DFT results

Ba3Zn2Pb2Si2 [Cm]; r²SCAN; mean distance from the Si site to its 3 nearest neighbours 2.613 Å
Ba2SbSiAs [P2_1/m]; r²SCAN; mean distance from the Si site to its 3 nearest neighbours 2.606 Å